compound & space group & case & method & result & measured \\
\hline
Zr3CoPd2Ge3 & Amm2 & - & MACE-MPA-0 (machine-learned potential) & bulk modulus 151 GPa & - \\
NbO$_{4}$Sc & Cmmm, orthorhombic & uniaxial strain ∥ [100]: -0.8% & DFT (r2SCAN) & atomic volume 12.0 Å3/atom & - \\
Mo$_{5}$NbW$_{4}$ & P4/mmm, tetragonal & - & MACE-MPA-0 (machine-learned potential) & softest optical mode frequency at q = 0 (negative if unstable) 53.89 1/cm & - \\
CO$_{2}$ & R-3m, rhombohedral & under an applied pressure of 1.5 GPa & HSE06+BSE & E$_{b}$ (lowest direct exciton) 5.025 eV; excitation energy of the lowest-lying bright excitonic state 8.023 eV; onset energy of strong light absorption (abs. coeff. 10/μm) 7.817 eV; reflectance at 589 nm 4.845 %; refractive index at 589 nm 1.565 & CO2 (solid, Pa-3) at ambient pressure: refractive index = 1.41 (at 589 nm) \\